Calculated properties

crystal  theory  remark  static dielectric constant
amorphous GaGeSe (atomic ratio Ga:Ge:Se = 14:38:48)  DFT-r2SCAN  a learned potential made the glass  18.1
amorphous AsTeSe (atomic ratio As:Te:Se = 32:10:58)  DFT-r2SCAN  a learned potential made the glass  14.1